We ran rev-vdW-DF2 on silicon monoselenide (SiSe) [Cmc21, orthorhombic] and found that its theoretical minimum vertical gap of the isolated monolayer minus its band gap is 0.04 eV, its isolated-layer ionization energy IE (work function if metallic) is 5.07 eV, its work function difference ΔΦ between the two faces of a free-standing layer is 0.00 eV, its theoretical Eg(monolayer) − Eg(bulk) is 0.18 eV and its areal magnetization of an isolated monolayer is 0 μB per nm².